formula	space group	system	functional	remark	result
orthorhombic perovskite GaYO3	-	Zn_Ga, 1/8 substitution	HSE06	-	substitution energy 3.6 eV
monoclinic PtMo5Nb6	C2/m	Mo_Nb (q = 0) (next to 7 Mo, 6 Nb and 1 Pt), 24 atoms per supercell, pure elements as reference	HSE06	doubtful: it includes the strain energy of another functional's geometry	formation enthalpy 0.6 eV